* C8H8CuN2O6 in P21/c: r2SCAN+rVV10 elastic stiffness constant C46 1.9 GPa
* RbBaVS4 in P21/m: r2SCAN+rVV10 elastic stiffness constant C46 -1.7 GPa